Computed values

rhombohedral CaTlSeBr (R3m, no. 160) was studied in r2SCAN+rVV10 shifted to the HSE06 gap, where its refractive index for 589 nm light polarised normal to the c axis equals 2.41 and its c-axis refractive index at 589 nm equals 2.44. rhombohedral ScBiS3 (R3c, no. 161) was studied in HSE06 hybrid DFT, where its theoretical band-gap energy equals 2.43 eV.